Calculated properties

We ran HSE06 hybrid DFT on polar orthorhombic (Pca21) ZrO2 with Y on 6.25% of the cation sites and Mo on 3.12% of the cation sites (stress-free, one quasi-random Zr29Y2MoO64 cell) and found that its mean static relative permittivity at constant strain is 26.3, its static dielectric tensor component ε_11 at fixed strain, with 1 along the long axis a is 21.6, its static dielectric constant along b at fixed strain is 28.4 and its clamped static relative permittivity along the polar axis c is 28.9.
When the etch step (*O)2SiF(OH) + HF(g) + NH3(g) → (*O)2SiF2 + H2O(g) + NH3(g) (HF replacing OH, with NH3 as the proton's relay) on hydroxylated α-quartz SiO2(0001) (9.7 geminal silanols/nm²) (1.44 nm² cell) is calculated with HSE06-D3(BJ)//r2SCAN+rVV10 with a ωB97M-V cluster correction (remark: not checked against measurements; a proton is already shared or passed in the adsorbed state), the total binding energy of the two coadsorbed reactants relative to the free molecules and surface (negative if bound) is -1.26 eV.
We ran r2SCAN with semicore states on an In atom (bonded to 5 O at 2.02 to 2.27 Å) in amorphous In-Ga oxide (In:Ga = 1:1) (defect-free, quenched sample 6) (remark: such values missed their lab check, which had only other elements; a learned potential made the glass) and found that its ¹¹⁵In NMR quadrupolar coupling parameter C_Q is 282 MHz.
We ran r2SCAN meta-GGA on a Ga dangling bond with three N back-bonds plus an added H atom near the interface between Si3N4 and the polar faces of GaN (0.6 Å into the GaN from interface 1, the Ga face, (0001), of GaN against Si3N4) (remark: one site in one model; one charge is only metastable; a lower structure may be missing; the passivant doesn't stay bonded at the defect; a form with H as a separate proton is probably lower; the defect moves or rebonds away from this site; the same calculation in HSE06 missed its lab check) and found that its E(0/-2) − E_V, with E_V of GaN is 2.53 eV.
We ran r2SCAN+rVV10 on monoclinic (P21/c) ZrO2 with N on 3.12% of the anion sites and Cl on 3.12% of the anion sites (stress-free, Zr32O60N2Cl2 cell) and found that its CN_eff(Zr) is 6.6, its average length of bonds to Zr is 2.148 angstrom, its CN_eff(O) is 3.4, its average length of bonds to O is 2.149 angstrom, its CN_eff(N) is 3.8 and its average length of bonds to N is 2.104 angstrom.
When the band of the C-H stretch of CH3 bonded to three Mo (the 2nd highest in wavenumber of 3 such; one mode per cell) at the reacting site after the step InMe3 → InMe2* + Me* on bare Mo(110) (1.1 nm² cell) is calculated with r2SCAN+rVV10 (remark: such values missed their lab check in r2SCAN+rVV10; the product may have lower forms), the harmonic vibrational frequency is 2764 1/cm, the band position with Morse anharmonic correction is 2621 1/cm and the ν̃_harm with H replaced by ²H is 2024 1/cm.
We ran DD-PBE0 on HSE06 geometries on a Ga_{Zr}-La_{Zr} pair in baddeleyite (zirconium dioxide) (charge -1, spin 1/2, about C1 symmetry, nucleus: Ga with 5 O at 1.91 to 2.05 Å, part of the defect, 2.89 Å from the atom with the most spin) (remark: this charge is never the stable one) and found that its C_Q(⁶⁹Ga) is -11.7 MHz and its spin density integrated over the atom's Voronoi cell is -0.004 electrons.
We ran rev-vdW-DF2 on the band of the rock of CH3 bonded to C (mixed with the C-C stretch of CH3 bonded to C; the 3rd highest in wavenumber of 3 such; 2 modes per cell) at the reacting site before the step O-H* + O-SiH2(NHtBu)* → (O)2SiH2* + tBuNH2 (earlier: SiH2(NHtBu)2 binds at O-H and loses NHtBu as tBuNH2) on amorphous InGaZnO4 with 6.9 OH per nm² (1.2 nm² cell) (remark: such values missed their lab check in r2SCAN+rVV10; one small patch, and a learned potential made the glass) and found that its intensity-weighted mean harmonic frequency is 913 1/cm.
When Be on Ga's site next to Te on As's site in zinc-blende GaAs (F-43m) (charge 0, C3v symmetry, local vibrational mode: the 2nd highest of 2) is calculated with HSE06 at r2SCAN's lattice, the vibrational wavenumber in the harmonic approximation using a cell with 64 sites and a single k point is 400 1/cm.
We ran harmonic transition-state theory on r2SCAN+rVV10//rev-vdW-DF2 on the reaction SiH3N(C(CH3)(NCH(CH3)2))(CH(CH3)2)* → SiH2N(C(CH3)(NCH(CH3)2))(CH(CH3)2)* + H* on Ni/Si-terminated NiSi(010) (axes b < a < c) (remark: the same calculation in rev-vdW-DF2 missed its lab check on barriers; a lower, chelated state may have been missed) and found that its log10 of the forward rate coefficient in s⁻¹ at 200 °C is 12.8, its log10 of the forward rate coefficient in s⁻¹ at 300 °C is 12.8 and its log10 of the forward rate coefficient in s⁻¹ at 400 °C is 12.9.
We ran r2SCAN+rVV10 + harmonic transition-state theory on rescaled r2SCAN geometries and vibrations on P migration by the interstitial mechanism in CoSi2 (Fm-3m) (at rest P takes a site of Co and pushes that atom out, under 1 bar of P2, as if the solution stayed dilute and no compound formed) (remark: not checked against measurements; reaching this path from the most stable site may cost more) and found that its common logarithm of the permeability coefficient in atoms per metre per second at 100 °C is -20.9, its common logarithm of the permeability coefficient in atoms per metre per second at 400 °C is -3.6 and its common logarithm of the permeability coefficient in atoms per metre per second at 800 °C is 4.5.
We ran r2SCAN+rVV10//rev-vdW-DF2 on the SiH3CH3* → CH3* + SiH3* step on Si-terminated tetragonal-phase MoSi2(112) at a (CH3)3CN pre-coverage of 2.4 nm⁻² (1.65 nm² cell) (remark: not checked against measurements) and found that its ΔE_r (each adsorbed species calculated separately) is -0.61 eV.
When an extra O atom in amorphous Ni60Nb40 (in one cell, at the most stable site, with nearby atoms Nb 2.07, Nb 2.07, Nb 2.10, Nb 2.27, Nb 2.45 Å away) is calculated with r2SCAN meta-GGA (remark: a learned potential made the glass), the QTAIM charge on O is -1.30 e, the partial atomic volume Ω_O (rough estimate) is 5.4 Å3 and the largest single-atom displacement in the host matrix (species: Nb) is 0.40 angstrom.
We ran rev-vdW-DF2 on the band of the antisymmetric Al-N stretch of N bonded to three Al and Hf (3 modes per cell) at the reacting site after the step N-H* + N-Hf(NH2)3* → (N)2Hf(NH2)2* + NH3 (earlier: HfCl4 binds at N-H and loses Cl as HCl, then NH3 replaces the grafted group's Cl with NH2, releasing HCl (three times)) on NH2/H-terminated AlN(10-10) (one NH2 on each surface Al, one H on each surface N) (0.9 nm² cell) (remark: the product may have lower forms) and found that its intensity-weighted mean harmonic frequency is 756 1/cm.
We ran r2SCAN meta-GGA on an O atom (bonded to 3 In; 3.12 Å from the defect) at an O vacancy (charge 0; the missing O was bonded to 3 In and 1 Ga; nearest metals In at 1.7 Å, In at 2.0 Å, Ga at 2.4 Å, In at 2.7 Å and In at 3.6 Å) in amorphous indium-gallium oxide (3:1 In:Ga) (remark: not checked against measurements; a learned potential made the glass; with the core hole its sign may differ) and found that its initial-state O 1s binding energy relative to the average for oxygen in the defect-free film is -0.37 eV and its initial-state O 1s core-level binding energy shift relative to the same atom in the defect-free structure is -0.13 eV.
When Cl2 adsorption on clean Ia-3 In2O3(111) (coverage 0.56 per nm², intact) is calculated with ωB97M-V//r2SCAN+rVV10 (remark: not checked against measurements; at best metastable, as a reacted form is lower in r2SCAN+rVV10), the adsorption energy (negative if bound) is -0.47 eV.